Calculated properties

[PET-OMAD-S (machine-learned potential)] Sn4GeTe5 (I4): elastic constant C44 = 7.25 GPa, Poisson's ratio (Hill average) = 0.272
[HSE06] RhRu₆Pt (P6̄m2), keeping the RhCo₆Pt lattice: density of states within about 0.2 eV of the Fermi level = 0.614 states/eV per atom
[HSE03] FeSbO₄ (I4₁md), (001) plane strained biaxially by +2.4%: net magnetic moment = 0.00 μB per atom
[PBEsol] UAgGa (P6₃/mmc): theoretical band gap = 0.00 eV